α-Al2O3 in R-3c, C on Al's site next to C on Al's site, in its lowest form at each charge by HSEsol (remark: the supercell may bias an open shell's anisotropy; not checked against measurements) => lowest eigenvalue of the elastic dipole tensor in charge state +4, with the Fermi level at the VBM (positive for lattice expansion) -9.0 eV, middle of the three eigenvalues of the elastic dipole P, charge state q = +4, Fermi level pinned at the VBM, P > 0 for expansion -4.9 eV, elastic dipole tensor, max. principal value (q = +4, EF at VBM, > 0 for expansion) 46.8 eV
diamond cubic Si in Fd-3m, interstitial C, in its lowest form at each charge by r2SCAN => lowest eigenvalue of the elastic dipole tensor in charge state +1, with the Fermi level at the VBM (positive for lattice expansion) -3.6 eV, middle of the three eigenvalues of the elastic dipole P, charge state q = +1, Fermi level pinned at the VBM, P > 0 for expansion 6.2 eV, elastic dipole tensor, max. principal value (q = +1, EF at VBM, > 0 for expansion) 14.8 eV
hafnium(IV) oxide (HfO2) in #29, Si replacing Hf complexed with H at an interstitial site, in its lowest form at each charge by r2SCAN (remark: not checked against measurements) => lowest eigenvalue of the elastic dipole tensor in charge state -1, with the Fermi level at the VBM (positive for lattice expansion) 8.7 eV, middle of the three eigenvalues of the elastic dipole P, charge state q = -1, Fermi level pinned at the VBM, P > 0 for expansion 9.5 eV, elastic dipole tensor, max. principal value (q = -1, EF at VBM, > 0 for expansion) 13.5 eV
quartz (silicon(IV) oxide) in #154, Be replacing Si, in its lowest form at each charge by r2SCAN (remark: not checked against measurements) => lowest eigenvalue of the elastic dipole tensor in charge state -2, with the Fermi level at the VBM (positive for lattice expansion) -2.5 eV, middle of the three eigenvalues of the elastic dipole P, charge state q = -2, Fermi level pinned at the VBM, P > 0 for expansion 0.0 eV, elastic dipole tensor, max. principal value (q = -2, EF at VBM, > 0 for expansion) 0.5 eV
HfZrO4 in Pc, vacancy of O, an ordered alloy, in its lowest form at each charge by HSE06 (remark: the supercell may bias an open shell's anisotropy; not checked against measurements) => lowest eigenvalue of the elastic dipole tensor in charge state +1, with the Fermi level at the VBM (positive for lattice expansion) -4.4 eV, middle of the three eigenvalues of the elastic dipole P, charge state q = +1, Fermi level pinned at the VBM, P > 0 for expansion -1.1 eV, elastic dipole tensor, max. principal value (q = +1, EF at VBM, > 0 for expansion) 1.2 eV
rocksalt magnesium monoxide, Mg vacancy, in its lowest form at each charge by DD-r²SCAN (remark: the supercell may bias an open shell's anisotropy; not checked against measurements) => algebraically smallest eigenvalue of Pij, the elastic dipole tensor, in the 0 charge state (positive if the crystal expands) 0.5 eV, second-largest principal component of the elastic dipole tensor for charge state 0 (positive if the defect expands the lattice) 4.4 eV, maximum eigenvalue of the elastic dipole tensor Pij for q = 0 (positive = expansive) 4.4 eV
hcp cobalt metal in #194, substitutional Li impurity by PBEsol (remark: the same calculation in RPBE missed its lab check) => lowest eigenvalue of the elastic dipole tensor (positive for lattice expansion) -0.1 eV, intermediate eigenvalue of the elastic dipole tensor (positive for lattice expansion) -0.1 eV, highest principal component of the elastic dipole tensor, P_max (positive for expansion of the host) 0.6 eV
4H-carborundum, Ta at an interstitial site, in its lowest form at each charge by HSE06 (remark: not checked against measurements) => lowest eigenvalue of the elastic dipole tensor in charge state +3, with the Fermi level at the VBM (positive for lattice expansion) 23.7 eV, middle of the three eigenvalues of the elastic dipole P, charge state q = +3, Fermi level pinned at the VBM, P > 0 for expansion 26.3 eV, elastic dipole tensor, max. principal value (q = +3, EF at VBM, > 0 for expansion) 27.9 eV
cubic aluminium arsenide, Al vacancy complexed with the As vacancy, in its lowest form at each charge by r2SCAN (remark: not checked against measurements) => lowest eigenvalue of the elastic dipole tensor in charge state +1, with the Fermi level at the VBM (positive for lattice expansion) -1.3 eV, middle of the three eigenvalues of the elastic dipole P, charge state q = +1, Fermi level pinned at the VBM, P > 0 for expansion 0.8 eV, elastic dipole tensor, max. principal value (q = +1, EF at VBM, > 0 for expansion) 4.6 eV
C16 copper dialuminide, Ru replacing Al by r2SCAN (remark: not checked against measurements) => lowest eigenvalue of the elastic dipole tensor (positive for lattice expansion) -9.3 eV, intermediate eigenvalue of the elastic dipole tensor (positive for lattice expansion) -1.6 eV, highest principal component of the elastic dipole tensor, P_max (positive for expansion of the host) -0.6 eV
monoclinic zirconium(IV) oxide in #14, Ta replacing Zr, in its lowest form at each charge by r2SCAN (remark: not checked against measurements) => lowest eigenvalue of the elastic dipole tensor in charge state +1, with the Fermi level at the VBM (positive for lattice expansion) -8.6 eV, middle of the three eigenvalues of the elastic dipole P, charge state q = +1, Fermi level pinned at the VBM, P > 0 for expansion -5.0 eV, elastic dipole tensor, max. principal value (q = +1, EF at VBM, > 0 for expansion) -3.2 eV
indium gallium zinc oxide (InGaZnO4) in #10, N replacing O complexed with F at an interstitial site, with its cations ordered, in its lowest form at each charge by HSE06 (remark: the pair may not be bound; not checked against measurements) => lowest eigenvalue of the elastic dipole tensor in charge state -2, with the Fermi level at the VBM (positive for lattice expansion) 4.1 eV, middle of the three eigenvalues of the elastic dipole P, charge state q = -2, Fermi level pinned at the VBM, P > 0 for expansion 11.9 eV, elastic dipole tensor, max. principal value (q = -2, EF at VBM, > 0 for expansion) 16.8 eV
zincblende Si0.5Ge0.5 in #216, Ta at an interstitial site, an ordered alloy, in the lowest form on its migration path by HSE06 (remark: not checked against measurements) => algebraically smallest eigenvalue of Pij, the elastic dipole tensor, in the 0 charge state (positive if the crystal expands) 4.0 eV, second-largest principal component of the elastic dipole tensor for charge state 0 (positive if the defect expands the lattice) 4.0 eV, maximum eigenvalue of the elastic dipole tensor Pij for q = 0 (positive = expansive) 6.4 eV
BN in F-43m, Cr on B's site, in its lowest form at each charge by DD-r²SCAN (remark: not checked against measurements) => lowest eigenvalue of the elastic dipole tensor in charge state -1, with the Fermi level at the VBM (positive for lattice expansion) 26.3 eV, middle of the three eigenvalues of the elastic dipole P, charge state q = -1, Fermi level pinned at the VBM, P > 0 for expansion 32.8 eV, elastic dipole tensor, max. principal value (q = -1, EF at VBM, > 0 for expansion) 32.8 eV
monoclinic gallium sesquioxide, Al replacing Ga complexed with an O interstitial, in its lowest form at each charge by HSE06 (remark: not checked against measurements) => lowest eigenvalue of the elastic dipole tensor in charge state -2, with the Fermi level at the VBM (positive for lattice expansion) -6.8 eV, middle of the three eigenvalues of the elastic dipole P, charge state q = -2, Fermi level pinned at the VBM, P > 0 for expansion 12.4 eV, elastic dipole tensor, max. principal value (q = -2, EF at VBM, > 0 for expansion) 20.0 eV
α-gallium mononitride, Rh at an interstitial site, in its lowest form at each charge by HSE06 (remark: not checked against measurements) => algebraically smallest eigenvalue of Pij, the elastic dipole tensor, in the 0 charge state (positive if the crystal expands) 22.6 eV, second-largest principal component of the elastic dipole tensor for charge state 0 (positive if the defect expands the lattice) 24.5 eV, maximum eigenvalue of the elastic dipole tensor Pij for q = 0 (positive = expansive) 27.4 eV
2H-aluminium nitride, Na replacing Al, in its lowest form at each charge by DD-r²SCAN (remark: not checked against measurements) => lowest eigenvalue of the elastic dipole tensor in charge state -1, with the Fermi level at the VBM (positive for lattice expansion) 6.0 eV, middle of the three eigenvalues of the elastic dipole P, charge state q = -1, Fermi level pinned at the VBM, P > 0 for expansion 16.7 eV, elastic dipole tensor, max. principal value (q = -1, EF at VBM, > 0 for expansion) 18.7 eV
wurtzite zinc monoxide, Ni replacing Zn, in its lowest form at each charge by r2SCAN (remark: not checked against measurements) => algebraically smallest eigenvalue of Pij, the elastic dipole tensor, in the 0 charge state (positive if the crystal expands) -1.2 eV, second-largest principal component of the elastic dipole tensor for charge state 0 (positive if the defect expands the lattice) -0.8 eV, maximum eigenvalue of the elastic dipole tensor Pij for q = 0 (positive = expansive) 1.0 eV
rhombohedral lanthanum aluminium oxide, Si replacing Al, in its lowest form at each charge by HSE06 (remark: rough, as the host's stress is far from linear; not checked against measurements) => lowest eigenvalue of the elastic dipole tensor in charge state +1, with the Fermi level at the VBM (positive for lattice expansion) -5.8 eV, middle of the three eigenvalues of the elastic dipole P, charge state q = +1, Fermi level pinned at the VBM, P > 0 for expansion -5.8 eV, elastic dipole tensor, max. principal value (q = +1, EF at VBM, > 0 for expansion) -5.1 eV
3C-gallium monophosphide, O replacing P complexed with H at an interstitial site, in its lowest form at each charge by r2SCAN (remark: not checked against measurements) => lowest eigenvalue of the elastic dipole tensor in charge state +2, with the Fermi level at the VBM (positive for lattice expansion) 0.7 eV, middle of the three eigenvalues of the elastic dipole P, charge state q = +2, Fermi level pinned at the VBM, P > 0 for expansion 6.6 eV, elastic dipole tensor, max. principal value (q = +2, EF at VBM, > 0 for expansion) 8.2 eV
cubic diamond (carbon), B at an interstitial site, in the lowest form on its migration path by r2SCAN (remark: this method missed its lab check) => lowest eigenvalue of the elastic dipole tensor in charge state -1, with the Fermi level at the VBM (positive for lattice expansion) 20.4 eV, middle of the three eigenvalues of the elastic dipole P, charge state q = -1, Fermi level pinned at the VBM, P > 0 for expansion 21.1 eV, elastic dipole tensor, max. principal value (q = -1, EF at VBM, > 0 for expansion) 65.5 eV
beta-trisilicon tetranitride, N vacancy complexed with H at an interstitial site, in its lowest form at each charge by DD-r²SCAN (remark: not checked against measurements) => lowest eigenvalue of the elastic dipole tensor in charge state +2, with the Fermi level at the VBM (positive for lattice expansion) -0.9 eV, middle of the three eigenvalues of the elastic dipole P, charge state q = +2, Fermi level pinned at the VBM, P > 0 for expansion 5.7 eV, elastic dipole tensor, max. principal value (q = +2, EF at VBM, > 0 for expansion) 9.6 eV
zinc-blende GaAs in F-43m, B on Ga's site next to O on As's site, in its lowest form at each charge by HSE06 => lowest eigenvalue of the elastic dipole tensor in charge state -1, with the Fermi level at the VBM (positive for lattice expansion) -22.7 eV, middle of the three eigenvalues of the elastic dipole P, charge state q = -1, Fermi level pinned at the VBM, P > 0 for expansion -11.3 eV, elastic dipole tensor, max. principal value (q = -1, EF at VBM, > 0 for expansion) -1.5 eV
diamond-cubic germanium, B at an interstitial site, in the lowest form on its migration path by HSE06 (remark: a rival form or path lies close; the same calculation in r2SCAN missed its lab check) => lowest eigenvalue of the elastic dipole tensor in charge state +1, with the Fermi level at the VBM (positive for lattice expansion) 1.7 eV, middle of the three eigenvalues of the elastic dipole P, charge state q = +1, Fermi level pinned at the VBM, P > 0 for expansion 7.9 eV, elastic dipole tensor, max. principal value (q = +1, EF at VBM, > 0 for expansion) 15.1 eV
sinoite (disilicon dinitride oxide), F replacing O, in its lowest form at each charge by HSE06 (remark: not checked against measurements) => lowest eigenvalue of the elastic dipole tensor in charge state +1, with the Fermi level at the VBM (positive for lattice expansion) -4.5 eV, middle of the three eigenvalues of the elastic dipole P, charge state q = +1, Fermi level pinned at the VBM, P > 0 for expansion -0.4 eV, elastic dipole tensor, max. principal value (q = +1, EF at VBM, > 0 for expansion) 1.4 eV
anatase titanium(IV) oxide in #141, Zn replacing Ti, in its lowest form at each charge by HSE06 (remark: not checked against measurements) => lowest eigenvalue of the elastic dipole tensor in charge state -2, with the Fermi level at the VBM (positive for lattice expansion) 3.9 eV, middle of the three eigenvalues of the elastic dipole P, charge state q = -2, Fermi level pinned at the VBM, P > 0 for expansion 10.1 eV, elastic dipole tensor, max. principal value (q = -2, EF at VBM, > 0 for expansion) 10.1 eV